Calculated properties

magnesium vanadium oxide Mg$_2$VO$_4$ (No. 139) by r2SCAN -> mass density 3.65 g/cm^3, formation energy with respect to competing phases 378 meV atom⁻¹, cohesive energy 5.26 eV atom⁻¹; vs experimental value: Mg2VO4 (spinel, Fd-3m): density 3.66 g/cm³ (X-ray density)
filled skutterudite SrFe$_4$Sb$_{12}$ by r2SCAN -> mass density 7.50 g/cm^3, formation energy with respect to competing phases 41 meV atom⁻¹, cohesive energy 3.10 eV atom⁻¹, electronic DOS g(E$_F$) 0.28 per eV per atom
Ho3PS2 (Immm) by r2SCAN -> mass density 7.73 g/cm^3, formation energy with respect to competing phases -3 meV atom⁻¹, electronic DOS g(E$_F$) 0.33 per eV per atom
barium pentatitanate (No. 14) by r2SCAN -> mass density 4.55 g/cm^3, formation energy with respect to competing phases 1 meV atom⁻¹, cohesive energy 6.71 eV atom⁻¹; vs experimental value: density 4.58 g/cm³ (monoclinic, calculated from crystal data)
chromium tin sulfide Cr$_4$SnS$_8$ (No. 216) by r2SCAN -> mass density 3.79 g/cm^3, formation energy with respect to competing phases 16 meV atom⁻¹, cohesive energy 4.04 eV atom⁻¹
Pt5B2 (C2/c) by r2SCAN -> mass density 18.24 g/cm^3, formation energy with respect to competing phases 72 meV atom⁻¹, cohesive energy 5.99 eV atom⁻¹, electronic DOS g(E$_F$) 0.31 per eV per atom
intermetallic LiBa$_2$In$_7$ (No. 115) by r2SCAN+rVV10 -> mass density 6.22 g/cm^3, formation energy with respect to competing phases 14 meV atom⁻¹, cohesive energy 2.97 eV atom⁻¹, electronic DOS g(E$_F$) 0.31 per eV per atom
copper(II) orthophosphate (No. 2) by r2SCAN+U -> mass density 4.48 g/cm^3
iron silicide Fe$_{13}$Si$_3$ (No. 221) by r2SCAN -> mass density 7.42 g/cm^3, formation energy with respect to competing phases 17 meV atom⁻¹, cohesive energy 4.82 eV atom⁻¹, electronic DOS g(E$_F$) 0.71 per eV per atom
iron oxide Fe$_4$O$_5$ (No. 63) by r2SCAN -> mass density 5.73 g/cm^3, formation energy with respect to competing phases 90 meV atom⁻¹, cohesive energy 5.16 eV atom⁻¹, electronic DOS g(E$_F$) 0.23 per eV per atom
intermetallic NbRh$_2$ (No. 65) by r2SCAN -> mass density 11.08 g/cm^3, formation energy with respect to competing phases -13 meV atom⁻¹, cohesive energy 6.32 eV atom⁻¹, electronic DOS g(E$_F$) 0.57 per eV per atom
L10 NiPt (P4/mmm) by r2SCAN+rVV10 -> mass density 16.25 g/cm^3, formation energy with respect to competing phases -14 meV atom⁻¹, cohesive energy 5.64 eV atom⁻¹, electronic DOS g(E$_F$) 1.00 per eV per atom
mitrofanovite Pt$_3$Te$_4$ (No. 166) by r2SCAN+rVV10 -> mass density 10.97 g/cm^3, formation energy with respect to competing phases -6 meV atom⁻¹, cohesive energy 4.46 eV atom⁻¹, electronic DOS g(E$_F$) 0.29 per eV per atom
La2MgGeO6 (R-3) by r2SCAN -> mass density 6.66 g/cm^3, formation energy with respect to competing phases -22 meV atom⁻¹, cohesive energy 6.17 eV atom⁻¹
intermetallic TbAl$_4$ (No. 74) by r2SCAN -> mass density 4.70 g/cm^3, formation energy with respect to competing phases 13 meV atom⁻¹, electronic DOS g(E$_F$) 0.25 per eV per atom; vs experimental value: TbAl4 (phase not stated): density 4.661 g/cm³ (X-ray density)
samarium scandium silicide SmScSi (No. 139) by r2SCAN -> mass density 5.20 g/cm^3, formation energy with respect to competing phases -29 meV atom⁻¹, electronic DOS g(E$_F$) 0.52 per eV per atom
hafnium titanium carbide HfTi$_2$C$_3$ (No. 164) by r2SCAN -> mass density 7.85 g/cm^3, formation energy with respect to competing phases 43 meV atom⁻¹, cohesive energy 7.40 eV atom⁻¹, electronic DOS g(E$_F$) 0.13 per eV per atom
calcium titanium oxide Ca$_3$Ti$_5$O$_{12}$ (No. 167) by r2SCAN+U -> mass density 3.67 g/cm^3, formation energy with respect to competing phases 9 meV atom⁻¹
perovskite ErVO$_3$ by r2SCAN+U -> mass density 8.05 g/cm^3, formation energy with respect to competing phases -36 meV atom⁻¹
praseodymium tin telluride Pr$_4$SnTe$_3$ (No. 139) by r2SCAN -> mass density 6.64 g/cm^3, formation energy with respect to competing phases -3 meV atom⁻¹, electronic DOS g(E$_F$) 0.42 per eV per atom
intermetallic LaSc$_4$Ag$_5$ (No. 123) by r2SCAN -> mass density 6.72 g/cm^3, formation energy with respect to competing phases 10 meV atom⁻¹, cohesive energy 3.70 eV atom⁻¹, electronic DOS g(E$_F$) 0.71 per eV per atom
Ba2MnTe3 (Pnma) by r2SCAN -> mass density 5.30 g/cm^3, formation energy with respect to competing phases -8 meV atom⁻¹, cohesive energy 3.98 eV atom⁻¹
manganese cobalt germanide Mn$_3$Co$_4$Ge$_6$ (No. 35) by r2SCAN -> mass density 8.05 g/cm^3, formation energy with respect to competing phases 116 meV atom⁻¹, cohesive energy 4.06 eV atom⁻¹, electronic DOS g(E$_F$) 0.28 per eV per atom
intermetallic CoIn (No. 191) by PBEsol -> mass density 8.60 g/cm^3, formation energy with respect to competing phases 88 meV atom⁻¹, electronic DOS g(E$_F$) 1.54 per eV per atom